Relaxed structures from a DFT study of the etch step (*O)2SiF2 + Cl2(g) → (*O)SiClF2 + *OCl (Cl2 breaking the Si-O back bond; once the site has reacted with 1 HF) on α-cristobalite SiO2(101) with 4.9 F per nm²

They can include metastable forms, forms that only their symmetry keeps from distorting, and reference structures, such as a clean host or a free molecule. Many lattices were held, and may come from another functional. Learned potentials proposed many of the starting structures, and made any amorphous part.

A slab (2 Cl, 9 F, 9 H, 56 O and 32 Si atoms), relaxed in r2SCAN+rVV10 with the first 40 atoms held:
108
Lattice="12.8567 0 0 -2.0524 12.6918 0 0 0 25" pbc="T T F"
H 7.08 2.814 6
H 3.353 5.987 6
H -0.375 9.16 6
H 8.755 12.333 6
H 1.73 0.184 6.474
H 10.859 3.357 6.474
H 7.132 6.53 6.474
H 3.405 9.703 6.474
O 5.86 1.102 7.332
O 2.133 4.275 7.332
O 11.262 7.448 7.332
O 7.535 10.621 7.332
Si 6.589 2.542 7.355
Si 2.862 5.715 7.355
Si -0.866 8.888 7.355
Si 8.264 12.061 7.355
Si 2.254 0.295 7.843
O 9.267 0.518 7.774
Si 11.383 3.467 7.843
O 5.539 3.691 7.774
Si 7.656 6.64 7.843
O 1.812 6.864 7.774
Si 3.929 9.813 7.843
O 10.941 10.037 7.774
O 0 2.816 7.898
O 9.129 5.989 7.898
O 5.402 9.162 7.898
O 1.675 12.335 7.898
Si 5.232 0.017 8.345
O 2.383 1.84 8.29
Si 1.505 3.19 8.345
O 11.512 5.013 8.29
Si 10.634 6.363 8.345
O 7.785 8.186 8.29
Si 6.907 9.536 8.345
O 4.058 11.358 8.29
O 7.806 2.577 8.414
O 4.078 5.75 8.414
O 0.351 8.923 8.414
O 9.481 12.096 8.414
Si 5.376 4.892 8.848
Si 1.651 8.065 8.845
Si 10.779 11.239 8.843
Si 9.1 1.712 8.855
O 10.407 2.669 8.871
O 6.683 5.843 8.868
O 2.952 9.024 8.867
O -0.772 12.194 8.868
O 5.216 0.655 9.835
O 1.556 3.889 9.799
O 10.661 6.991 9.835
O 6.966 10.169 9.824
O 5.177 4.29 10.335
O 1.457 7.467 10.33
O 10.586 10.651 10.33
O 8.892 1.113 10.351
Si 4.681 0.424 11.331
O 0.452 2.09 11.266
Si 1.044 3.591 11.294
O 9.41 5.268 11.345
Si 10.126 6.718 11.333
O 5.759 8.376 11.295
Si 6.382 9.872 11.306
O 1.99 11.654 11.482
O 11.133 0.698 11.684
O -0.076 4.666 11.731
O 5.173 10.86 11.675
Si 9.627 1.261 11.783
O 3.603 1.534 11.787
O 7.29 3.768 11.849
Si 5.815 4.421 11.818
O 3.573 6.961 11.847
Si 2.094 7.603 11.812
O 9.07 7.861 11.754
O -0.15 10.133 11.83
Si -1.627 10.782 11.807
H 5.322 11.786 11.905
O 6.072 0.641 12.218
Si 12.612 1.01 12.23
O 9.68 2.804 12.253
O 2.273 3.724 12.328
Si 8.785 4.141 12.309
O 5.951 5.961 12.271
Si 5.082 7.315 12.293
O 2.224 9.149 12.258
O 7.629 9.98 12.342
O -1.463 12.331 12.252
O 11.363 6.767 12.37
Si 1.333 10.478 12.363
Si 3.491 2.789 12.809
O 4.861 3.624 12.845
Si -0.206 5.892 12.783
O 1.121 6.799 12.815
Si 8.911 9.104 12.779
O 10.257 9.99 12.812
O 8.852 0.353 12.885
F 12.577 1.638 13.673
F 8.789 4.684 13.785
F 5.089 7.899 13.754
Cl 5.754 0.549 13.88
F 1.257 10.947 13.863
F -0.426 5.314 14.224
F 8.677 8.552 14.229
F 3.161 2.281 14.256
Si 6.939 12.534 14.412
F 6.013 11.286 14.608
Cl 8.814 12.023 14.91
F 8.525 0.985 15.381

A slab (2 Cl, 9 F, 9 H, 56 O and 32 Si atoms), relaxed in r2SCAN+rVV10 with the first 40 atoms held:
108
Lattice="12.8567 0 0 -2.0524 12.6918 0 0 0 25" pbc="T T F"
H 7.08 2.814 6
H 3.353 5.987 6
H -0.375 9.16 6
H 8.755 12.333 6
H 1.73 0.184 6.474
H 10.859 3.357 6.474
H 7.132 6.53 6.474
H 3.405 9.703 6.474
O 5.86 1.102 7.332
O 2.133 4.275 7.332
O 11.262 7.448 7.332
O 7.535 10.621 7.332
Si 6.589 2.542 7.355
Si 2.862 5.715 7.355
Si -0.866 8.888 7.355
Si 8.264 12.061 7.355
Si 2.254 0.294 7.843
O 9.266 0.518 7.774
Si 11.383 3.467 7.843
O 5.539 3.691 7.774
Si 7.656 6.64 7.843
O 1.812 6.864 7.774
Si 3.929 9.813 7.843
O 10.942 10.037 7.774
O 0 2.816 7.898
O 9.129 5.989 7.898
O 5.402 9.162 7.898
O 1.675 12.335 7.898
Si 5.232 0.017 8.345
O 2.383 1.84 8.29
Si 1.505 3.19 8.345
O 11.512 5.013 8.29
Si 10.634 6.363 8.345
O 7.785 8.186 8.29
Si 6.907 9.536 8.345
O 4.058 11.358 8.29
O 7.806 2.577 8.414
O 4.078 5.75 8.414
O 0.351 8.923 8.414
O 9.48 12.096 8.414
Si 5.376 4.892 8.849
Si 1.651 8.065 8.846
Si 10.779 11.239 8.845
Si 9.099 1.712 8.852
O 10.406 2.668 8.872
O 6.683 5.844 8.868
O 2.952 9.024 8.867
O -0.772 12.196 8.868
O 5.224 0.656 9.834
O 1.551 3.877 9.805
O 10.663 6.991 9.835
O 6.966 10.181 9.818
O 8.877 1.108 10.343
O 5.18 4.295 10.338
O 1.462 7.47 10.333
O 10.597 10.649 10.334
Si 4.717 0.435 11.342
O 0.484 2.091 11.331
Si 1.068 3.592 11.313
Si 10.151 6.708 11.34
O 5.785 8.379 11.294
Si 6.405 9.875 11.305
O 9.461 5.246 11.359
O 2.035 11.664 11.508
O 11.146 0.701 11.619
O 5.201 10.858 11.703
Si 9.634 1.242 11.763
O 3.637 1.54 11.802
O 7.311 3.779 11.824
Si 5.836 4.429 11.813
O -0.049 4.667 11.755
O 3.593 6.969 11.832
Si 2.112 7.609 11.809
O 9.083 7.835 11.775
O -0.121 10.153 11.824
Si -1.609 10.779 11.81
H 5.36 11.782 11.936
O 6.122 0.67 12.203
Si 12.599 0.996 12.242
O 9.678 2.776 12.259
O 2.317 3.744 12.322
Si 8.805 4.126 12.31
O 5.971 5.968 12.268
Si 5.1 7.319 12.287
O 2.245 9.153 12.256
O 7.671 9.982 12.317
O -1.465 12.325 12.264
O 11.398 6.78 12.364
Si 1.359 10.485 12.371
Si 3.524 2.802 12.815
Si -0.179 5.903 12.794
O 1.152 6.804 12.824
Si 8.937 9.095 12.779
O 10.291 9.965 12.814
O 8.892 0.303 12.869
O 4.896 3.633 12.854
F 12.474 1.58 13.699
F 5.098 7.904 13.75
F 8.793 4.666 13.787
Cl 5.852 0.628 13.875
F 1.283 10.941 13.874
F -0.408 5.342 14.241
F 8.677 8.57 14.235
F 3.185 2.301 14.263
F 8.75 12.039 14.34
Si 7.24 12.494 14.359
Cl 6.12 10.982 15.024
F 9.177 1.024 15.337
